Calculated properties

formula, theory, remark, reaction threshold energy from thermochemistry at 0 K [eV]
F⁻ production by DEA to gas-phase TiF4(NH3) with TiF3(NH3) as the neutral fragment, ωB97M-V//ωB97X-D3(BJ), not checked against measurements, 1.96